First-principles data

## YSc2N3 (yttrium scandium nitride) [C2/m, #12], (010) surface, 9.9 Å film
r²SCAN results
surface energy: 2.33 J/m^2

## AuZn [P63/mmc], (10-10) surface, 13.6 Å film
GGA-PBEsol results
surface energy: 0.74 J/m^2

## PdNiGe2 [Pmn21], (100) surface, 3.5 Å film
GGA-PBE results
remark: doubtful: it includes the strain energy of another functional's geometry
surface energy: 0.97 J/m^2

## ZnSiP2 [R3m], (11-20) surface, 3.8 Å film
GGA-PBEsol results
surface energy: 0.58 J/m^2

## ZrNiGe2 (zirconium nickel germanide) [Pmn2_1, #31], (100) surface, 7.9 Å film
PET-OMat-S (machine-learned potential) results
surface energy: 1.21 J/m^2

## γ-MoC [P-6m2], (11-20) surface, 7.2 Å film
GGA-PBEsol results
surface energy: 3.75 J/m^2

## B2NP [P3m1], (11-20) surface, 8.6 Å film
DFT-LDA results
remark: doubtful: it includes the strain energy of another functional's geometry
surface energy: 0.31 J/m^2

## Zr [Fm-3m], (111) surface, 5.1 Å film
GGA-PBE results
surface energy: 1.48 J/m^2
experimental value: Zr (α (hcp), P63/mmc): mean surface energy = 1.9 J/m²

## Si2CGe(11-20) surface [P3m1, #156], 5.1 Å film
DFT-LDA results
remark: doubtful: it includes the strain energy of another functional's geometry
surface energy: 0.83 J/m^2

## intermetallic Fe3Ni2(110) surface [C2/m, #12], 11.2 Å film
GGA-PBEsol results
surface energy: 2.58 J/m^2

## BaMnGe (barium manganese germanide) [P4/nmm, #129], (100) surface, 3.9 Å film
GGA-PBE results
remark: doubtful: it includes the strain energy of another functional's geometry
surface energy: 0.82 J/m^2

## FeCoN (iron cobalt nitride) [Pmn2_1, #31], (100) surface, 4.2 Å film
PET-OMat-S (machine-learned potential) results
surface energy: 1.64 J/m^2

## intermetallic LiAuSn2(10-10) surface [P-3m1, #164], 11.3 Å film
r²SCAN results
remark: doubtful: it includes the strain energy of another functional's geometry
surface energy: 0.67 J/m^2

## Fe2B [I4/mcm], (101) surface, 4.8 Å film
r²SCAN results
remark: doubtful: it includes the strain energy of another functional's geometry
surface energy: 2.62 J/m^2

## ScNbInC [P63mc], (10-10) surface, 14.1 Å film
r²SCAN results
remark: doubtful: it includes the strain energy of another functional's geometry
surface energy: 2.24 J/m^2

## Al5PAs3Sb(11-20) surface [R3m, #160], 6.1 Å film
revTPSS results
remark: doubtful: it includes the strain energy of another functional's geometry
surface energy: 0.74 J/m^2